DFT results

GeSiTi(010) slab in C2/c, monoclinic, 8.4 Å slab
functional: PET-OMat-S (machine-learned potential)
γ_surf: 1.37 J/m^2

strontium dibromide in Pnma, orthorhombic, Sr_i^{×} defect, 24-atom cell, Br-rich growth conditions
functional: RPBE
remark: doubtful: it includes the strain energy of another functional's geometry
defect formation enthalpy ΔHf: 9.38 eV

ordered ZnS0.5Se0.5 in Cm, monoclinic, V_Zn^{×} defect (site 1 of 6), cell size N_atoms = 36
functional: PBEsol
average nearest-neighbor outward relaxation at the defect site: -0.147 Å
largest displacement magnitude among host-lattice atoms: 0.182 Å

magnesium copper zinc oxide MgCuZn2O4 in Pm, monoclinic
functional: SevenNet-0 (machine-learned potential)
cell volume per atom: 12.3 Å3/atom

BaNbO6SrTi in F-43m, cubic
functional: PBEsol
ΔHf: -3.12 eV atom⁻¹

thortveitite-type indium digermanate(110) slab in C2/m, monoclinic, 10.6 Å slab
functional: PBE
calculated energy band gap: 1.52 eV
observed: bulk In2Ge2O7 (C2/m): band gap 4.43 eV

Al4GaP3Sb2(11-20) slab in R3m, rhombohedral, 6.1 Å slab
functional: SevenNet-0+D3(BJ) (machine-learned potential)
γ_surf: 0.77 J/m^2

STe2Zn3(010) slab in Cm, monoclinic, 6.3 Å slab
functional: HSE06@PBE
calculated energy band gap: 2.39 eV

manganese monoantimonide(11-20) slab in P63/mmc, hexagonal, 8.0 Å slab
functional: r2SCAN
WF: 4.53 eV

W3Mo2 in C2/m
functional: PBEsol
N(E) within ~0.2 eV of EF: 0.533 states/eV per atom

ordered Ge0.5Si0.5O2 in Cmmm, orthorhombic, N_O defect (next to 1 Ge and 2 Si), 25% N doping, +1% biaxial strain in the (001) plane ({001} in the parent tetragonal cell)
functional: PBEsol
remark: doubtful
largest local magnetic moment (spin contribution): 0.306 μ_B

Au3SSe5Y3 in R3, rhombohedral
functional: PET-OMat-S (machine-learned potential)
bulk elastic modulus: 33 GPa